DFT results

Hf3Nb2S10 [I4/mmm] was studied in MACE-MPA-0 (machine-learned potential) (remark: without LO-TO splitting), where its top zone-centre optical mode equals 274 cm-1.